{"compound": "Pd5Te2", "space_group": "C2/m", "system": "(010) surface", "method": "r2SCAN", "surface formation energy [J/m²]": 0.63}
{"compound": "Nb2RuIr3", "space_group": "Cmmm", "system": "(010) surface", "method": "r2SCAN", "surface formation energy [J/m²]": 3.11}
{"compound": "orthorhombic Zn₅Rb₂As₄(100) slab", "space_group": "No. 63", "method": "r2SCAN", "surface formation energy [J/m²]": 0.36}
{"compound": "Sn(CO3)2", "space_group": "R-3", "system": "(0001) surface", "method": "r2SCAN+rVV10", "surface formation energy [J/m²]": 0.13}